* reaction of Nb(OH)Cl4 with H2O to form Nb(OH)2Cl3 and HCl in the gas phase: ωB97X-D3(BJ) Nb-Cl distance (reacting bond in the first reactant) 2.27 Å, Nb-Cl Mayer bond order (reacting bond in the first reactant) 1.13, Hirshfeld charge on the Nb in the first reactant 0.81 e, H-O distance (reacting bond in the second reactant) 0.96 Å, H-O Mayer bond order (reacting bond in the second reactant) 1.00